First-principles data

orthorhombic La2 Pd4 Zn3 (Cmce, No. 64); DFT (r2SCAN); D(E$_{F}$): 0.38 per eV per atom
NaCuUSe4 (P21/m); DFT (r2SCAN); D(E$_{F}$): 0.14 per eV per atom
trigonal Al3 Mo2 Zn9 (P$\bar{3}$m1, No. 164); DFT (r2SCAN); D(E$_{F}$): 0.26 per eV per atom
ScTi2Ni9 (P4/mmm); DFT (r2SCAN); D(E$_{F}$): 0.44 per eV per atom
Y5InTe4 (I4/m); r²SCAN+rVV10; D(E$_{F}$): 0.37 per eV per atom
triclinic Pd2 Pt1 Sn8 (P$\bar{1}$, No. 2); DFT (r2SCAN); D(E$_{F}$): 0.47 per eV per atom
tetragonal Ge1 Pd2 Sb1 Sr1 (P4/nmm, No. 129); DFT (r2SCAN); D(E$_{F}$): 0.49 per eV per atom
NdFe2Ge2 (I4/mmm); DFT (r2SCAN); D(E$_{F}$): 0.42 per eV per atom
cubic Fe4 Sc1 Ta1 (F$\bar{4}$3m, No. 216); DFT (r2SCAN); D(E$_{F}$): 0.59 per eV per atom
monoclinic Mg2 Rh4 Zn3 (C2/m, No. 12); DFT (r2SCAN); D(E$_{F}$): 0.44 per eV per atom
Sc5Te3 (P63/mcm); DFT (r2SCAN); D(E$_{F}$): 0.55 per eV per atom
rhombohedral C1 Cl1 Gd2 (R$\bar{3}$m, No. 166); DFT (r2SCAN); D(E$_{F}$): 0.24 per eV per atom
rhombohedral Ni3 Pd1 Pt3 (R$\bar{3}$, No. 148); DFT (r2SCAN); D(E$_{F}$): 0.98 per eV per atom
rhombohedral F12 K6 Zn1 (R$\bar{3}$, No. 148); DFT (r2SCAN); D(E$_{F}$): 0.57 per eV per atom
hexagonal Ru7 W1 (P$\bar{6}$m2, No. 187); DFT (r2SCAN); D(E$_{F}$): 0.76 per eV per atom
tetragonal Al14 Cr1 (P4$_{2}$/mnm, No. 136); DFT (r2SCAN); D(E$_{F}$): 0.41 per eV per atom
orthorhombic La1 Pt4 Si1 (Cmcm, No. 63); DFT (r2SCAN); D(E$_{F}$): 0.33 per eV per atom
YbGa2H2 (P-3m1); DFT (r2SCAN); D(E$_{F}$): 0.12 per eV per atom
orthorhombic Ir2 Pt6 Rh1 (Fmmm, No. 69); DFT (r2SCAN); D(E$_{F}$): 1.42 per eV per atom
Sc2CuAu3 (P4mm); DFT (r2SCAN); D(E$_{F}$): 0.32 per eV per atom
tetragonal Ir1 Ru1 Sc1 Si2 (I$\bar{4}$m2, No. 119); DFT (r2SCAN); D(E$_{F}$): 0.31 per eV per atom
orthorhombic Co2 Sc6 Zn1 (Immm, No. 71); DFT (r2SCAN); D(E$_{F}$): 1.05 per eV per atom
trigonal Mg3 Y1 Zn8 (P3m1, No. 156); DFT (r2SCAN); D(E$_{F}$): 0.32 per eV per atom
tetragonal As3 Ba2 Pd4 Sn1 (P$\bar{4}$m2, No. 115); DFT (r2SCAN); D(E$_{F}$): 0.54 per eV per atom
Ba3Ga4Sn4 (Immm); DFT (r2SCAN); D(E$_{F}$): 0.33 per eV per atom
hexagonal N3 Sr3 W1 (P6$_{3}$/m, No. 176); DFT (r2SCAN); D(E$_{F}$): 0.12 per eV per atom
hexagonal C2 In1 Te1 Ti4 (P$\bar{6}$m2, No. 187); DFT (r2SCAN); D(E$_{F}$): 0.29 per eV per atom
orthorhombic Ba2 Mg5 Sn3 (Ibam, No. 72); DFT (r2SCAN); D(E$_{F}$): 0.25 per eV per atom
monoclinic Cu4 Pt2 Sr3 (C2/m, No. 12); DFT (r2SCAN); D(E$_{F}$): 0.32 per eV per atom
Cu4TeSe5 (Pmmn); DFT (r2SCAN); D(E$_{F}$): 0.64 per eV per atom
orthorhombic ordered W$_{0.25}$Mo$_{0.75}$B (Amm2, No. 38); DFT (r2SCAN); D(E$_{F}$): 0.42 per eV per atom
orthorhombic Al5 Ti3 (Pmmm, No. 47); DFT (r2SCAN); D(E$_{F}$): 0.52 per eV per atom